{"formula": "α-cristobalite SiO2(101) with 4.9 single silanols per nm²", "case": "reaction O-SbBr2* + H2O → O-SbBr(OH)* + HBr (co-reactant's ligand exchange; following O-H* + SbBr3 → O-SbBr2* + HBr; the grafted Sb is bonded to one O of the surface), 1.63 nm² cell", "xc": "r2SCAN+rVV10", "remark": "this method missed its lab check on barriers; a barrierless path may exist; a lower path may exist", "activation barrier (from the adsorbed state) [eV]": 0.93, "transition-state energy (relative to the separated reactants) [eV]": 0.17, "reverse barrier (from the adsorbed products) [eV]": 0.01, "overall barrier (largest rise from any state to a later one, desorption included) [eV]": 1.28}
{"formula": "Ge(100)-(2×1):H with one H per dimer atom", "case": "etch step (*Ge)2(*GeH)Ge• + C2F6(g) → (*Ge)2(*GeH)GeF + CF3(CF2)(g) (the dangling bond taking F from C2F6), cell area 1.28 nm²", "xc": "HSE06-D3(BJ)//r2SCAN+rVV10", "remark": "this method missed its lab check on barriers; semilocal DFT tends to lower or remove radicals' barriers", "activation barrier (from the adsorbed state) [eV]": 1.54, "transition-state energy (relative to the separated reactants) [eV]": 1.34, "reverse barrier (from the adsorbed products) [eV]": 1.01, "overall barrier (largest rise from any state to a later one, desorption included) [eV]": 1.54}
{"formula": "LiF(100)", "case": "ligand transfer F* + AlCl2(CH3) → Cl* + AlFCl(CH3), which hands Cl to a top Li atom (originally bonded to 5 F), 1.18 nm² supercell", "xc": "r2SCAN+rVV10", "remark": "this method missed its lab check on barriers; a higher saddle may lie on the way; a lower path may exist", "activation barrier (from the adsorbed state) [eV]": 0.97, "transition-state energy (relative to the separated reactants) [eV]": -0.70, "reverse barrier (from the adsorbed products) [eV]": 0.94, "overall barrier (largest rise from any state to a later one, desorption included) [eV]": 1.72}
{"formula": "otherwise clean Si(001)-2×1", "case": "reaction F* + H* → HF(g) (recombinative desorption) at facing atoms of two dimer rows (Ge-F and Ge-H), 2.36 nm² cell", "xc": "HSE06-D3(BJ)//r2SCAN+rVV10", "remark": "r2SCAN+rVV10 missed its lab check on barriers; a state with two lone dangling bonds may have a lower, spin-polarized form", "activation barrier [eV]": 1.91, "reverse barrier (from the adsorbed products) [eV]": 1.00}
{"formula": "amorphous Si3N4 with 4.3 F and 4.3 NH per nm²", "case": "etch step (*N)2(*NH)SiF + COF2(g) → (*N)2SiF2 + *NH(COF) (COF2 breaking the Si-N back bond (to *NH)), at the Si that starts bonded to F at 1.59, N at 1.69, N at 1.80 and N at 1.84 Å, whose 1.69 Å bond breaks, 1.16 nm² cell", "xc": "rev-vdW-DF2//r2SCAN+rVV10", "remark": "r2SCAN+rVV10 missed its lab check on barriers; its edge-sharing tetrahedra may be unusually reactive; one patch of a glass that a learned potential made; one site of one small amorphous model; the path runs on past a lower adduct; the surface is metastable, as it has a lower form", "activation barrier (from the adsorbed state) [eV]": 1.71, "transition-state energy (relative to the separated reactants) [eV]": 1.37, "reverse barrier (from an intermediate) [eV]": 0.94, "overall barrier (largest rise from any state to a later one) [eV]": 1.71}
{"formula": "Si(100)-(2×1):H, one H per surface dimer atom", "case": "reaction Si-H* + V(NMe2)4 → Si-V(NMe2)3* + HNMe2 (ligand exchange on a hydrogen-ended surface), 1.18 nm² supercell", "xc": "HSE06-D3(BJ)//r2SCAN+rVV10", "remark": "not checked against measurements; a lower path may exist", "activation barrier (from the adsorbed state) [eV]": 0.79, "transition-state energy (relative to the separated reactants) [eV]": -0.02, "reverse barrier (from the adsorbed products) [eV]": 0.32, "overall barrier (largest rise from any state to a later one, desorption included) [eV]": 0.79}
{"formula": "bare monoclinic HfO2(-111)", "case": "reaction TiCl3* → TiCl2* + Cl* (further dissociation; following TiCl4 → TiCl3* + Cl*; the grafted Ti is bonded to two O of the surface), 1.31 nm² cell", "xc": "ωB97M-V//r2SCAN+rVV10", "remark": "not checked against measurements", "activation barrier [eV]": 0.08, "reverse barrier [eV]": 0.21}
{"formula": "AlN(10-10), with one OH on each top Al and one H on each top N", "case": "reaction O-H* + SiH3(NiPr2) → O-SiH3* + HNiPr2 (first ligand exchange), 0.93 nm² cell", "xc": "r2SCAN+rVV10", "remark": "this method missed its lab check on barriers; the saddle may be that of another motion", "activation barrier (from the adsorbed state) [eV]": 0.64, "transition-state energy (relative to the separated reactants) [eV]": -0.03, "reverse barrier (from the adsorbed products) [eV]": 1.43, "overall barrier (largest rise from any state to a later one, desorption included) [eV]": 0.65}
{"formula": "otherwise clean GaP(001)-2×4 with mixed dimers", "case": "reaction C2H5* + H* → C2H6(g) (recombinative desorption) at the two atoms of one dimer (Ga-C2H5 and P-H), 2.36 nm² cell", "xc": "r2SCAN+rVV10", "remark": "this method missed its lab check on barriers; a higher saddle may lie on the way; the surface rearranged as it relaxed", "activation barrier [eV]": 1.54, "reverse barrier (from the adsorbed products) [eV]": 1.55}
{"formula": "ZnF2(110)", "case": "ligand transfer F* + Zn(CH3)2 → CH3* + ZnF(CH3), which hands CH3 to a top Zn atom (originally bonded to 5 F), 1.65 nm² supercell", "xc": "ωB97M-V//r2SCAN+rVV10", "remark": "r2SCAN+rVV10 missed its lab check on barriers", "activation barrier (from the adsorbed state) [eV]": 0.15, "transition-state energy (relative to the separated reactants) [eV]": -0.60, "reverse barrier (from the adsorbed products) [eV]": 0.09, "overall barrier (largest rise from any state to a later one, desorption included) [eV]": 1.96}